DFT results

r2SCAN meta-GGA predicts that the 13 O atoms (those within 4 Å of the defect) at an O vacancy holding one H (charge -1; as H on metal; the missing O was bonded to 1 In, 1 Ga and 1 Zn; nearest metals Zn at 2.0 Å, In at 2.1 Å, Ga at 2.2 Å, Ga at 2.6 Å and Ga at 2.9 Å) in InGaZnO$_4$ in the amorphous phase (remark: not checked against measurements; a learned potential made the glass; it may ionize in a larger cell; metals trap two of the electrons, and in HSE06 such forms are almost never as stable as charge +1; without the cell's charged background, about 0.2 eV higher per unit of positive charge) has an average initial-state O 1s BE shift vs. the same atoms in the defect-free cell of -0.09 eV.